Calculated properties

Q: What does DFT (PBEsol) give for As$_2$Mg$_3$ (space group Pn-3m)?
A: The E$_f$ is -0.44 eV per atom.
In experiments on As2Mg3 (phase not stated), the formation enthalpy is -88.8 kcal/mol (298 K).

Task: estimate the r2SCAN+rVV10 result for a nanosheet of NbSSe (space group R3m) (1 monolayer).
Answer: near-Fermi-level density of states (DOS, window half-width ≈ 0.2 eV) 0.905 states/eV per atom